crystal, case, method, d(Ga–F) for the bond formed by the reaction [Å], MBO of the Ga–F bond that forms in the reaction
product complex of the vapor-phase ligand redistribution HfF4 + Ga(CH3)3 → Hf(CH3)F3 + Ga(CH3)2F, spin singlet, ωB97X-D3(BJ), 1.98, 0.41